Computed values

GdScS3 (100) surface (space group Pnma), terminated by 2 S, with Gd beneath, from the bulk band edges by HSE06 → EA 3.61 eV
stannite-type Cu2HgSiTe4 (101) surface, terminated by a half-occupied layer of Hg, with Te beneath, from the bulk band edges by r2SCAN+rVV10 → EA 4.26 eV
kukharenkoite-(La) (Ba2La(CO3)3F), (100) surface plane, terminated by 2 O, with O beneath, from the bulk band edges by HSE06 → EA 0.35 eV
Bi4Ge3O12 (100) surface (space group I-43d), terminated by a half-occupied layer of Ge, with 2 O beneath, from the bulk band edges by HSE06 → EA 2.09 eV
Gd2TiO5 (space group Pnma), (101) surface, ending in O over Ti, from the bulk band edges by r²SCAN → EA 2.61 eV
C12H10Cl3N2Sb (001) surface (space group P-1), Cl-terminated, with H2Cl beneath, from the bulk band edges by HSE06 → EA 3.91 eV
β-NaFeO2-type ZnGeN2 (100) surface, ZnGeN2-terminated, with ZnGeN2 beneath, from the bulk band edges by r²SCAN → EA 3.84 eV
sulvanite Cu3NbSe4 (100) surface, terminated by a half-occupied layer of Cu, with 2 Se beneath, from the bulk band edges by r²SCAN → EA 3.17 eV